DFT results

Q: What does PBEsol give for Sr15Ti16N32 [P4mm]?
A: The density is 4.61 g/cc, the ΔE vs. competing phases is 59 meV atom⁻¹ and the Fermi-level density of states is 0.27 per eV per atom.

Q: What does r2SCAN give for Sr15AcBiCr15O64 [P1]?
A: The density is 4.38 g/cc, the ΔE vs. competing phases is 26 meV atom⁻¹ and the E_coh is 5.26 eV atom⁻¹.

Q: What does PBEsol give for the sodium copper oxide NaCu4O5 [I4/m]?
A: The density is 6.24 g/cc and the Fermi-level density of states is 0.56 per eV per atom.

Q: What does r²SCAN+U give for SrV2As2O8 [P4bm]?
A: The density is 4.39 g/cc and the ΔE vs. competing phases is 71 meV atom⁻¹.

Q: What does r2SCAN give for Ca4YNi8Si2 [I41/a]?
A: The density is 5.58 g/cc, the ΔE vs. competing phases is 67 meV atom⁻¹, the E_coh is 4.28 eV atom⁻¹ and the Fermi-level density of states is 0.55 per eV per atom.

Q: What does r²SCAN+rVV10 give for Cd3TeSeS [P3m1]?
A: The density is 5.47 g/cc, the ΔE vs. competing phases is 34 meV atom⁻¹ and the E_coh is 2.69 eV atom⁻¹.

Q: What does r²SCAN+rVV10 give for Bi4Cu8O4S7 [P2/m]?
A: The density is 7.37 g/cc, the ΔE vs. competing phases is 49 meV atom⁻¹, the E_coh is 3.91 eV atom⁻¹ and the Fermi-level density of states is 0.16 per eV per atom.

Task: estimate the r2SCAN result for Zr5Al13Ge2 [I4/m].
Answer: density 4.58 g/cc, ΔE vs. competing phases 30 meV atom⁻¹, E_coh 4.63 eV atom⁻¹ and Fermi-level density of states 0.25 per eV per atom

Q: What does r2SCAN give for AgScZrTiTe6 [P312]?
A: The density is 6.04 g/cc, the ΔE vs. competing phases is 25 meV atom⁻¹, the E_coh is 4.00 eV atom⁻¹ and the Fermi-level density of states is 0.16 per eV per atom.

Q: What does rev-vdW-DF2 give for As15NF80 [P-6m2]?
A: The density is 3.06 g/cc and the ΔE vs. competing phases is 8 meV atom⁻¹.

Q: What does r2SCAN give for the nickel iridium aluminum silicide Ni5Ir2Al5Si3 [R3m]?
A: The density is 7.91 g/cc, the ΔE vs. competing phases is 54 meV atom⁻¹, the E_coh is 5.27 eV atom⁻¹ and the Fermi-level density of states is 0.30 per eV per atom.

Q: What does r²SCAN+rVV10 give for Li4Ca4Sb3As [Pmn21]?
A: The density is 3.74 g/cc, the ΔE vs. competing phases is 13 meV atom⁻¹ and the E_coh is 3.36 eV atom⁻¹.

Q: What does r2SCAN give for SrCaYRuO6 [Pc]?
A: The density is 5.20 g/cc, the ΔE vs. competing phases is 17 meV atom⁻¹ and the E_coh is 5.86 eV atom⁻¹.

Q: What does r²SCAN+U give for the calcium vanadium oxide Ca5V3O13 [P-3]?
A: The density is 3.27 g/cc and the ΔE vs. competing phases is -11 meV atom⁻¹.

Task: estimate the r²SCAN+rVV10 result for NaSc2Zr2C3Cl2 [R-3m].
Answer: density 4.39 g/cc, ΔE vs. competing phases 9 meV atom⁻¹, E_coh 6.14 eV atom⁻¹ and Fermi-level density of states 0.11 per eV per atom

Task: estimate the r2SCAN result for LiMg2V4B10F2 [R-3m] (no spin).
Answer: density 4.14 g/cc, E_coh 5.65 eV atom⁻¹ and Fermi-level density of states 0.456 per eV per atom